Simulation summary

r2SCAN+rVV10 predicts that SrIn2I8 (C2/m) has a mass that the first step gives off as I of 28.6 %.